First-principles data

CuCd2GaSe4 (space group I-42m, no. 121), at 300 kelvin by r2SCAN+rVV10 => size of cubic forces relative to harmonic forces in per cent for classical thermal motion 22, percentage share of four-phonon interactions in the scattering of heat-conducting phonons 20, percentage of lattice thermal conductivity from wave-like tunnelling 3
LiMnFeO4 (space group Imma, no. 74), at 300 kelvin by r2SCAN+U => size of cubic forces relative to harmonic forces in per cent for classical thermal motion 15, percentage share of four-phonon interactions in the scattering of heat-conducting phonons 4, percentage of lattice thermal conductivity from wave-like tunnelling 2